Compound & Space group & Method & Result \\
\hline
PtCu$_4$Au & Pmmm & r²SCAN & avg. Bader charge (Pt) -0.58 e; avg. Bader charge (Cu) 0.25 e; avg. Bader charge (Au) -0.44 e \\
Ba$_2$Pd$_6$SnSb & C2/m & r²SCAN & elastic constant C$_{46}$ -7.6 GPa \\